Sb7Te in C2/m was studied in r2SCAN+rVV10, where its modulus of rigidity equals 20 GPa and its modulus of elasticity in tension equals 54 GPa. Within DFT (PBEsol), Mo2ZnN in P63/mmc is found to have a modulus of rigidity of 86 GPa and a modulus of elasticity in tension of 229 GPa. ScTi3Sn7SbO16 in P21 was studied in DFT (r2SCAN), where its modulus of rigidity equals 19 GPa and its modulus of elasticity in tension equals 53 GPa. AuTe2Y in P3m1, No. 156 was studied in DFT (r2SCAN), where its modulus of rigidity equals 15 GPa and its modulus of elasticity in tension equals 42 GPa. O14Te12Th13 in I4/mmm, No. 139 was studied in r2SCAN+rVV10, where its modulus of rigidity equals 51 GPa and its modulus of elasticity in tension equals 127 GPa. KBa12Sr3Ir8Ta8O48 in F-43m was studied in DFT (r2SCAN), where its modulus of rigidity equals 93 GPa and its modulus of elasticity in tension equals 240 GPa. ordered CdIn1.2Al0.8S4 in I-4, No. 82 was studied in r2SCAN+rVV10, where its modulus of rigidity equals 20 GPa and its modulus of elasticity in tension equals 50 GPa. Within DFT (r2SCAN), Al3AsCa11Ga8MgN36Si12 in P1, No. 1 is found to have a modulus of rigidity of 88 GPa and a modulus of elasticity in tension of 226 GPa. Within r2SCAN+rVV10, Hg3Mg8NbTe12 in P1, No. 1 is found to have a modulus of rigidity of 10 GPa and a modulus of elasticity in tension of 28 GPa. Within DFT (r2SCAN), C5Hf2Ta4 in R-3m, No. 166 is found to have a modulus of rigidity of 198 GPa and a modulus of elasticity in tension of 481 GPa. AcC2Ni in P4/nmm, No. 129 was studied in DFT (r2SCAN), where its modulus of rigidity equals 33 GPa and its modulus of elasticity in tension equals 92 GPa. Within DFT (r2SCAN), Ca2CoN3Na in Cmcm, No. 63 is found to have a modulus of rigidity of 38 GPa and a modulus of elasticity in tension of 98 GPa. Mn8Sb16O33 in P1 was studied in r2SCAN+U, where its modulus of rigidity equals 22 GPa and its modulus of elasticity in tension equals 58 GPa. O32Ti13W2 in C2, No. 5 was studied in r2SCAN+rVV10, where its modulus of rigidity equals 87 GPa and its modulus of elasticity in tension equals 227 GPa. Within r2SCAN+rVV10, S5Te4 in C2, No. 5 is found to have a modulus of rigidity of 11 GPa and a modulus of elasticity in tension of 27 GPa. Within r2SCAN+rVV10, AcSi in Cmcm, No. 63 is found to have a modulus of rigidity of 41 GPa and a modulus of elasticity in tension of 100 GPa. Within r2SCAN+rVV10, Si4SrY3 in Imm2, No. 44 is found to have a modulus of rigidity of 58 GPa and a modulus of elasticity in tension of 139 GPa. Within r2SCAN+rVV10, SrO2 in I4/mmm is found to have a modulus of rigidity of 52 GPa and a modulus of elasticity in tension of 131 GPa. ordered MgTe0.5Se0.5 in P-6m2, No. 187 was studied in r2SCAN+rVV10, where its modulus of rigidity equals 29 GPa and its modulus of elasticity in tension equals 74 GPa. YNiPt2 in P63/mmc was studied in DFT (r2SCAN), where its modulus of rigidity equals 46 GPa and its modulus of elasticity in tension equals 124 GPa. AsB5P4 in I-4, No. 82 was studied in r2SCAN+rVV10, where its modulus of rigidity equals 166 GPa and its modulus of elasticity in tension equals 374 GPa. Ta4W5 in I4/mmm was studied in DFT (r2SCAN), where its modulus of rigidity equals 94 GPa and its modulus of elasticity in tension equals 251 GPa. Within DFT (r2SCAN), Hf4MgN5 in I4/m, No. 87 is found to have a modulus of rigidity of 182 GPa and a modulus of elasticity in tension of 443 GPa. Within DFT (r2SCAN), YRu2P2 in I4/mmm is found to have a modulus of rigidity of 107 GPa and a modulus of elasticity in tension of 266 GPa. Within r2SCAN+rVV10, Al8As6Se4Zn in C222, No. 21 is found to have a modulus of rigidity of 37 GPa and a modulus of elasticity in tension of 92 GPa. Within r2SCAN+U+rVV10, CuMgO10Se3Te in P-1, No. 2 is found to have a modulus of rigidity of 18 GPa and a modulus of elasticity in tension of 46 GPa. Within r2SCAN+rVV10, GeS3Si in P21/c, No. 14 is found to have a modulus of rigidity of 14 GPa and a modulus of elasticity in tension of 34 GPa. AlB6Fe7 in Pmma, No. 51 was studied in DFT (r2SCAN), where its modulus of rigidity equals 157 GPa and its modulus of elasticity in tension equals 384 GPa. Within DFT (r2SCAN), O8OsP2Rb in C2/m, No. 12 is found to have a modulus of rigidity of 24 GPa and a modulus of elasticity in tension of 61 GPa. MgMn4N5 in R-3m was studied in DFT (r2SCAN), where its modulus of rigidity equals 137 GPa and its modulus of elasticity in tension equals 336 GPa. PbSi31 in I-43m, No. 217 was studied in DFT (r2SCAN), where its modulus of rigidity equals 65 GPa and its modulus of elasticity in tension equals 159 GPa. barium niobium gallium silicate in P321, No. 150 was studied in DFT (r2SCAN), where its modulus of rigidity equals 48 GPa and its modulus of elasticity in tension equals 124 GPa.